At the DFT-r2SCAN level, TiNi6Al6 (Immm) shows a compression modulus of 161 GPa.